Computed values

[r²SCAN+rVV10 with HSE06 band edges] Mg3NF3(100) contacted by Ni3Sn4(001) (remark: this method failed a lab check: a barrier's change between two metals on one substrate): Schottky barrier height for electrons = 2.53 eV, Schottky barrier height for holes = 2.95 eV
[r²SCAN+rVV10 with HSE06 band edges] hexagonal Si3N4(10-10) contacted by Co2FeAl(110) (remark: this method failed a lab check: a barrier's change between two metals on one substrate): Schottky barrier height for electrons = 3.79 eV, Schottky barrier height for holes = 2.00 eV
[r²SCAN+rVV10 with HSE06 band edges] Sr3GeO(010) contacted by W5Si3(100) (remark: this method failed a lab check: a barrier's change between two metals on one substrate): Schottky barrier height for electrons = 0.936 eV, Schottky barrier height for holes = -0.278 eV
[r²SCAN+rVV10 with HSE06 band edges] Li3Sb(110) contacted by Ba3SnO(110) (remark: this method failed a lab check: a barrier's change between two metals on one substrate): Schottky barrier height for electrons = 0.0439 eV, Schottky barrier height for holes = 0.985 eV
[r²SCAN with HSE06 band edges] Dy on top of In2AsP(001) (remark: this method failed a lab check: a barrier's change between two contacts on one III–V crystal; this method failed a lab check: a barrier's change between two nitrides or other such compounds on Si or Ge; 4f levels left out): Schottky barrier height for electrons = -0.370 eV, Schottky barrier height for holes = 1.12 eV
[r²SCAN+rVV10 with HSE06 band edges] Cmcm CrB(010) on R-3m CuAlO2(01-12) (remark: this method failed a lab check: a barrier's change between two metals on one substrate): Schottky barrier height for electrons = 1.25 eV, Schottky barrier height for holes = 2.25 eV
[r²SCAN with HSE06 band edges] W on top of Si(110): Schottky barrier height for electrons = 0.486 eV, Schottky barrier height for holes = 0.633 eV; vs expt.: W on Si: Schottky barrier for electrons = 0.67 eV (300 K, chemically prepared surface, I-V), Schottky barrier for holes = 0.45 eV (p-type)
[r²SCAN+rVV10 with HSE06 band edges] Fm-3m Al(110) on Fm-3m K2PdCl6(110) (remark: this method failed a lab check: a barrier's change between two metals on one substrate): Schottky barrier height for electrons = 0.194 eV, Schottky barrier height for holes = 1.94 eV
[r²SCAN+rVV10 with HSE06 band edges] rhombohedral GeTe(11-20) contacted by W2B(101) (remark: this method failed a lab check: a barrier's change between two metals on one substrate): Schottky barrier height for electrons = 0.529 eV
[r²SCAN+rVV10 with HSE06 band edges] Pbcn W2C(101) on P63/mmc SrCuAs(0001) (remark: this method failed a lab check: a barrier's change between two metals on one substrate): Schottky barrier height for electrons = 0.573 eV, Schottky barrier height for holes = -0.0485 eV
[r²SCAN with HSE06 band edges] IrSi on top of Ge(110): Schottky barrier height for electrons = 0.619 eV, Schottky barrier height for holes = 0.0337 eV
[r²SCAN+rVV10 with HSE06 band edges] Nd2O2Se(0001) contacted by RuO2(101) (remark: this method failed a lab check: a barrier's change between two metals on one substrate; 4f levels left out): Schottky barrier height for electrons = 2.29 eV, Schottky barrier height for holes = 0.690 eV